Simulation summary

## W(NtBu)2(NMe2)2 adsorbed on α-cristobalite SiO2(101) with 4.9 single silanols per nm², coverage 0.61 per nm², intact
HSE06-D3//r2SCAN+rVV10 results
remark: the same calculation in r2SCAN+rVV10 missed its lab check
adsorption energy (negative if bound): -1.12 eV